Computed values

purple plague (#225), titanium impurity atoms dissolved, rich limits from the elemental reference phases or the onset of spontaneous vacancy formation, neglecting secondary compound phases
functional: r2SCAN meta-GGA
remark: this method missed its lab check
activation energy for Al-vacancy-mediated diffusion at equilibrium under Au-rich conditions, referenced to the most stable site: 2.32 eV
equilibrium activation energy for diffusion by the Al vacancy mechanism, relative to its most stable site (Al-rich limit): 3.05 eV

HfZrO4 (Pc), Co on Hf's site, polar orthorhombic phase, Hf and Zr in alternate (001) planes, charge -2, spin 3/2, about C1 symmetry, nucleus: Zr with 7 O at 1.98 to 2.29 Å, 3.6 Å from the atom with the most spin
functional: r²SCAN on HSE06 geometries
remark: hardly checked against measurements for such a metal; the isotropic part is numerically unsure by about 3 MHz; the isotropic part lacks core polarization; in a test radical the isotropic part was over 25% off the all-electron value
⁹¹Zr isotropic hyperfine coupling constant: -0.58 MHz

GaP (F-43m), Si on P's site at the Ga core of the Lomer edge dislocation, Burgers vector 1/2⟨110⟩, line along ⟨110⟩, glide plane (001), core structure: 5/7 ring, one defect per 15.4 Å of line
functional: HSE06 on r²SCAN geometries
remark: not checked against measurements; the crystal between the cell's cores is strongly sheared
most stable charge state at the dislocation core with the Fermi level at mid-gap: -1 e
most stable charge state in the bulk with the Fermi level at mid-gap: -1 e
Fermi level above the bulk VBM at which the defect in the bulk changes between charge states 0 and -1: 0.14 eV

an O vacancy near the interface of Si2N2O on Si(001), 0.3 Å into the amorphous Si2N2O from interface 1, at a site bonded to 2 Si
functional: HSE06 hybrid DFT
remark: one site in one model; includes a wider rearrangement of the stack; not converged with the cell's size; this method missed its lab check
thermodynamic transition level ε(+2/0) relative to the Si valence band maximum: 0.21 eV
(+2/0) charge transition level below the CBM of Si: 0.92 eV
trap energy E$_T$ − E$_V$ for the +2/0 transition, with respect to the a-Si$_2$N$_2$O valence band: 1.72 eV
separation between the amorphous Si$_2$N$_2$O conduction-band edge and the +2/0 trap level, E$_C$ − E$_t$: 3.29 eV

Sn-doped InAs (F-43m, 6.25% of As sites substituted, 1.1×10²¹ cm⁻³), neutral dopants in a periodic supercell, lattice constants fixed at the undoped r2SCAN+rVV10 values, without SOC
functional: TASK on r²SCAN geometries
remark: not checked against measurements
hole Fermi energy (E$_v$ − E$_F$) with the acceptors replaced by host atoms and their holes compensated by jellium: 0.290 eV

CH$_3$CH$_2$I* → C$_2$H$_5$* + I* on Mo(110) precovered with 1.7 C$_6$H$_6$/nm², periodic surface cell of 1.75 square nanometres
functional: r²SCAN+rVV10//rev-vdW-DF2
remark: the same calculation in rev-vdW-DF2 missed its lab check on clean surfaces' barriers; the clean surface's cell may differ in width; further bonds break past the saddle; the top lies below the separated reactants or products
transition-state energy relative to that on the clean surface, both referenced to the gas phase: -0.12 eV

the reaction Si2H6* + Cl* → SiH3SiH2* + HCl* on Si-terminated PtSi(011) (axes b < a < c) precovered with 6.3 Cl per nm², 1.58 nm² cell
functional: harmonic transition-state theory on optB88-vdW//rev-vdW-DF2
remark: the same calculation in rev-vdW-DF2 missed its lab check on clean surfaces' barriers; the layer rearranges into a higher form than its reference, and a lower one may exist; the barrier may be too high, as the path starts above the reactants' lowest state; the surface itself rearranges
log10 of the forward rate constant in site⁻¹ s⁻¹ at 200 °C and unit coverages: -4.9
log10 of the forward rate constant in site⁻¹ s⁻¹ at 300 °C and unit coverages: -2.0
log10 of the forward rate constant in site⁻¹ s⁻¹ at 400 °C and unit coverages: 0.0

gaseous BMe2(hfac)⁻, doublet, anion of: (hexafluoroacetylacetonato)dimethylborane
functional: ωB97X-D3(BJ)
∠O–B–O: 107 deg